[PET-OMat-S (machine-learned potential)] orthorhombic Fe5NiAl6 (Cmmm), (010) surface plane, 12.1 Å thick: surface energy = 1.94 J/m2
[GGA-PBEsol] tetragonal Cd3SnSe4 (I-42m), (100) surface plane, 6.2 Å thick: surface energy = 0.55 J/m2
[GGA-PBEsol] tetragonal Ti2CoZn (P4/mmm), (110) surface plane, 8.5 Å thick: surface energy = 1.95 J/m2
[r2SCAN+rVV10] monoclinic LiRuO3 (P2_1/m), (001) surface plane, 14.2 Å thick: surface energy = 1.09 J/m2
[HSEsol] monoclinic IrSiTe (P2_1/c), (010) surface plane, 12.5 Å thick (remark: doubtful: it includes the strain energy of another functional's geometry): surface energy = 1.70 J/m2
[optB88-vdW] Pt5PdCu4 (P4/mmm), (110) surface, 7.7 Å film (remark: doubtful: it includes the strain energy of another functional's geometry): surface energy = 1.95 J/m2
[HSEsol] hexagonal Ag3Cu (P-6m2), (11-20) surface plane, 8.4 Å thick (remark: doubtful: it includes the strain energy of another functional's geometry): surface energy = 1.11 J/m2
[r²SCAN] Hf2IrPd (C2/m), (001) surface, 19.9 Å film: surface energy = 2.00 J/m2
[LDA] tetragonal In2AlNAs2 (I-4m2), (100) surface plane, 7.9 Å thick (remark: doubtful: it includes the strain energy of another functional's geometry): surface energy = 0.77 J/m2
[GGA-PBEsol] orthorhombic NbW2Mo3 (Cmmm), (010) surface plane, 19.0 Å thick: surface energy = 4.20 J/m2
[r²SCAN] monoclinic W2Co3Pt4 (C2/m), (100) surface plane, 12.1 Å thick (remark: doubtful: it includes the strain energy of another functional's geometry): surface energy = 2.86 J/m2
[r²SCAN] TiCu2Al (Fm-3m), (110) surface, 4.2 Å film: surface energy = 1.92 J/m2
[HSE] tetragonal K2MgSnTe4 (I-42m), (100) surface plane, 12.8 Å thick: surface energy = 0.16 J/m2
[HISS+SOC] hexagonal LaC8 (P6/mmm), (10-11) surface plane, 12.7 Å thick (remark: doubtful: it includes the strain energy of another functional's geometry): surface energy = 1.53 J/m2
[N12] monoclinic PbCd2ZnSe4 (Cm), (010) surface plane, 8.5 Å thick (remark: doubtful: it includes the strain energy of another functional's geometry): surface energy = 0.10 J/m2
[HSE12s] trigonal TlPtAsO6 (P312), (11-20) surface plane, 10.2 Å thick (remark: doubtful: it includes the strain energy of another functional's geometry): surface energy = 1.54 J/m2